First-principles data

| Crystal | Symmetry | System | Theory | Theoretical band gap [eV] |
|---|---|---|---|---|
| AlBN2 | P-6m2, No. 187 | - | GW (G0W0@PBEsol) | 3.93 |
| CoCuAl2 | Cmme | - | RPBE | 0.00 |
| SrCaHf2O6 | P4/mmm | - | PBE | 3.87 |
| O6Pb2ScTa | Amm2, No. 38 | - | HSE06 | 3.90 |
| AlGaInN3 | P3m1, No. 156 | -1.5% equibiaxial strain in (11-20) | HSE06@PBE | 2.39 |
| CSiW2 | R-3m, No. 166 | - | r2SCAN | 0.00 |
| ordered Sr0.5Ca0.5TiO3 | Imm2, No. 44 | - | PBEsol | 2.19 |
| Cs2LiInCl6 | P4/mmm | - | HSE06@PBE | 2.28 |